Computed values

Within PBEsol, Pb<sub>6</sub>Ge<sub>3</sub>Si<sub>5</sub> (R3m) is found to have a formation energy from the elements of 0.36 eV/atom.